First-principles data

- SrUCl6 (space group R-3, #148): r²SCAN+U nearest-neighbour bond length d(U–Cl) 2.64 Å, nearest-neighbour bond length d(Sr–Cl) 2.91 Å